{"compound": "zirconium (Zr)", "space_group": "P63/mmc, #194", "system": "B hopping between interstitial positions, highest saddle point along the three-dimensional migration path, B with 6 Zr in its first coordination shell", "method": "r2SCAN", "energy ħω of the lower of the two B modes transverse to the diffusion path (frozen lattice) [meV]": 53, "energy ħω of the higher of the two B modes transverse to the diffusion path (frozen lattice) [meV]": 78}